DFT results

Task: estimate the r²SCAN result for amorphous Ga2Zr2O7 on GaN (remark: a learned potential made the glass).
Answer: mass density of the insulator 4.960 g cm⁻³ and high-frequency dielectric constant of the insulator 3.834

Task: estimate the r²SCAN result for Al substituting for Si at the SiO$_{2}$/4H-SiC(0001) interface (at a coverage of 0.58 × 10¹⁴ atoms cm⁻²) (remark: an idealized interface; this method failed its lab check).
Answer: dopant segregation energy, 4H-SiC bulk to interface -0.46 eV

Task: estimate the r2SCAN+rVV10 with HSE06 band edges result for a pyrite-type platinum diarsenide (110)/cubic rubidium germanium iodide (110) stack.
Answer: conduction band offset of PtAs$_{2}$ with respect to RbGeI$_{3}$ -0.93 eV

Q: What does r2SCAN+rVV10 give for a hexagonal PtSb (10$\bar{1}$1)/monoclinic Ba$_{3}$P$_{14}$ (010) junction (remark: this method failed a lab check: work of separation)?
A: The work of separation (WoS) is 1.15 J/m².

Task: estimate the r2SCAN+rVV10 with HSE06 band edges result for 1L-WSSe/1L-hafnium diselenide.
Answer: conduction band offset of WSSe with respect to HfSe$_{2}$ 1.397 eV

Task: estimate the r2SCAN+rVV10 result for a fluorite-type nickel disilicide (111)/α-Ga (001) junction.
Answer: work of separation (WoS) 1.52 J/m², minimum atom–atom distance between film and substrate 2.54 Å and contact potential difference Φ(NiSi$_{2}$) − Φ(Ga) 0.47 eV

Q: What does r2SCAN with HSE06 band edges give for the holmium/β-Ga$_{2}$O$_{3}$ (001) interface (remark: this method failed its lab check; 4f levels left out)?
A: The φ$_{Bn}$ is -0.03 eV and the φ$_{Bp}$ is 4.21 eV.

Task: estimate the r2SCAN+rVV10 with HSE06 band edges result for 4H SiC(0001)A on R-3m RbSmO2(0001) (remark: 4f levels left out).
Answer: valence band offset of SiC with respect to RbSmO$_{2}$ -1.86 eV and conduction band offset of SiC with respect to RbSmO$_{2}$ -3.60 eV

Task: estimate the r2SCAN+rVV10 result for a trigonal AgScSe$_{2}$ (0001)/orthorhombic tantalum(V) nitride (001) junction.
Answer: work of separation (WoS) 1.35 J/m², minimum atom–atom distance between film and substrate 2.18 Å and interface dipole potential -0.32 eV

Q: What does r2SCAN+rVV10 give for a cubic indium phosphide (110)/silica (100) [I$\bar{4}$2d] junction?
A: The minimum atom–atom distance between film and substrate is 1.68 Å.

Task: estimate the r2SCAN+rVV10 with HSE06 band edges result for the single-layer gallium selenide/scandium (0001) interface (remark: the sheet didn't stay whole; this method failed a lab check: a barrier's change between two contacts, against spectra).
Answer: φ$_{Bn}$ 1.545 eV and φ$_{Bp}$ 1.443 eV

Task: estimate the r2SCAN+rVV10 result for P6/mmm ZrB2(10-11) on Fm-3m MgO(100).
Answer: minimum atom–atom distance between film and substrate 2.37 Å and interface dipole potential 1.56 eV

Q: What does r2SCAN with HSE06 band edges give for Ru2B3 on GaAs(001) (remark: this method failed its lab check)?
A: The φ$_{Bn}$ is 0.70 eV and the φ$_{Bp}$ is 0.53 eV.

Q: What does r2SCAN+rVV10 give for a bcc niobium (110)/trigonal GST (0001) junction (remark: this method failed a lab check: work of separation)?
A: The work of separation (WoS) is 2.09 J/m².

Q: What does r²SCAN give for the largely disordered Ba$_{3}$Pt–a-ZrO$_{2}$ interface (remark: a learned potential made the glass; this method failed its lab check)?
A: The Φ$_{m}$,eff is 3.396 eV.

Q: What does r2SCAN+rVV10 with HSE06 band edges give for lead fluoride (111) with an indium (101) overlayer?
A: The φ$_{Bn}$ is 1.75 eV.

Task: estimate the r2SCAN+rVV10 result for monolayer WSi2N4 on MoSi2(110).
Answer: W$_{ad}$ (unrelaxed) 0.397 J/m², vertical distance between the monolayer and the surface 3.48 Å, work function Φ of the contact 4.161 eV and vacuum level with the sheet relative to that without it -0.491 eV

Task: estimate the r2SCAN+rVV10 with HSE06 band edges result for half-Heusler yttrium platinum antimonide (100) with a hexagonal zirconium (0001) overlayer (remark: this method failed a lab check: a barrier's change between two metals on one substrate).
Answer: φ$_{Bn}$ 0.70 eV and φ$_{Bp}$ -0.06 eV

Task: estimate the r2SCAN+rVV10 with HSE06 band edges result for WSe2 on MoSSe (remark: this method failed a lab check: barrier for holes).
Answer: valence band offset of MoSSe with respect to WSe$_{2}$ -0.340 eV

Q: What does r2SCAN with HSE06 band edges give for the crystalline AgTi–a-HfSiO$_{4}$ interface, with 2 interfacial O atoms per nm² (remark: a learned potential made the glass; doubtful)?
A: The φ$_{Bp}$ is 4.779 eV.

Task: estimate the r2SCAN with HSE06 band edges result for the crystalline NiRu–a-ZrO$_{2}$ interface, with 7 interfacial O atoms per nm² (remark: a learned potential made the glass; doubtful).
Answer: φ$_{Bp}$ 2.511 eV

Q: What does r2SCAN+rVV10 with HSE06 band edges give for orthorhombic silver copper sulfide (110) with a cubic TmMg (110) overlayer (remark: this method failed a lab check: a barrier's change between two metals on one substrate; 4f levels left out)?
A: The φ$_{Bn}$ is 0.27 eV and the φ$_{Bp}$ is 0.86 eV.

Task: estimate the dielectric-dependent PBE0 result for the interface between a-In$_{0.7}$Sc$_{0.3}$O$_{1.29}$N$_{0.14}$ and silicon (remark: a learned potential made the glass; this method failed its lab check).
Answer: calculated insulator bandgap E$_{g}$ 2.848 eV

Q: What does r2SCAN with HSE06 band edges give for crystalline MoTi on amorphous Al2O3 (remark: a learned potential made the glass; doubtful)?
A: The φ$_{Bp}$ is 4.123 eV.

Task: estimate the r2SCAN+rVV10 result for a tetragonal potassium tetrachloropalladate(II) (001)/cubic potassium hexachloroplatinate (100) junction.
Answer: work of separation (WoS) 0.63 J/m², minimum atom–atom distance between film and substrate 3.24 Å and interface dipole potential -0.78 eV

Q: What does r2SCAN+rVV10 with HSE06 band edges give for a half-Heusler yttrium platinum antimonide (110)/tetragonal tin dioxide (100) stack?
A: The valence band offset of YPtSb with respect to SnO$_{2}$ is 3.43 eV and the conduction band offset of YPtSb with respect to SnO$_{2}$ is 1.22 eV.

Task: estimate the r²SCAN result for the Sc$_{3}$CoC$_{4}$/indium arsenide (100) interface.
Answer: interfacial energy -0.38 J/m²

Task: estimate the r2SCAN+rVV10 with HSE06 band edges result for Fd-3m MgCu2(110) on F-43m SiGe(110) (remark: this method failed a lab check: a barrier's change between two metals on one substrate).
Answer: φ$_{Bn}$ 0.68 eV and φ$_{Bp}$ 0.33 eV

Task: estimate the r2SCAN+rVV10 result for P63/mmc Sm(0001) on P21/m ZrSe3(001) (remark: this method failed a lab check: work of separation).
Answer: work of separation (WoS) 2.94 J/m²

Q: What does r2SCAN+rVV10 give for a defect chalcopyrite zinc aluminum telluride (100)/tetragonal barium calcium tungstate (110) junction?
A: The work of separation (WoS) is 0.34 J/m², the minimum atom–atom distance between film and substrate is 2.24 Å and the interface dipole potential is 1.96 eV.

Task: estimate the r²SCAN result for the crystalline Nb$_{3}$Ta–a-HfSiO$_{4}$ interface, with 7 interfacial O atoms per nm² (remark: a learned potential made the glass).
Answer: Φ$_{m}$,vac (separated metal slab) 4.757 eV and W$_{sep}$ (unrelaxed) 1.399 J/m²

Task: estimate the r2SCAN+rVV10 result for a rhombohedral bismuth (0001)/cubic carbon (111) junction.
Answer: minimum atom–atom distance between film and substrate 2.40 Å